Simulation summary

[RPBE] a single Ti adatom on W(110) under 3% of biaxial compression (remark: not checked against measurements): activation energy for adatom hopping along the easiest direction = 0.443 eV